Simulation summary

CsPbBrCl2 perovskite (space group P4/mmm)
functional: r2SCAN+D3(BJ)
remark: doubtful: it includes the strain energy of another functional's geometry
alloy formation enthalpy from the Pm-3m parent compounds CsPbBr3 and CsPbCl3: 1.829 meV per atom

CsPbBr2Cl (space group P4/mmm)
functional: LDA (VWN)
remark: doubtful: it includes the strain energy of another functional's geometry
alloy formation enthalpy from the Pm-3m parent compounds CsPbBr3 and CsPbCl3: 0.949 meV per atom